First-principles data

| Compound | Symmetry | Method | Result |
|---|---|---|---|
| monoclinic Cr5FrSe8 | C2/m | r²SCAN | sizes of spin moments (with spin-orbit coupling, Cr) 2.95 μB; sizes of spin moments (with spin-orbit coupling, Se) 0.12 μB; net spin moment (with spin-orbit coupling) 15.00 μB per formula unit |
| tetragonal Am2Be2O7Si | P-421m | r²SCAN | sizes of spin moments (with spin-orbit coupling, Am) 5.24 μB |
| TlNiBr3 | Pnma | r2SCAN+U+rVV10 | sizes of spin moments (with spin-orbit coupling, Ni) 1.63 μB |
| Co5Pt | Cm | r²SCAN | sizes of spin moments (with spin-orbit coupling, Co) 1.99 μB; sizes of spin moments (with spin-orbit coupling, Pt) 0.41 μB; net spin moment (with spin-orbit coupling) 9.63 μB per formula unit |